Computed values

With ωB97X-D3(BJ), we obtain for gaseous TiF3(NMe2)⁻ (doublet, anion of: (dimethylamido)trifluorotitanium) a zero-point vibrational energy of 2.344 eV.